Computed values

[r2SCAN + SOC] As4Hg9O16 in R3c, rhombohedral: SOC-corrected r2SCAN band gap = 2.29 eV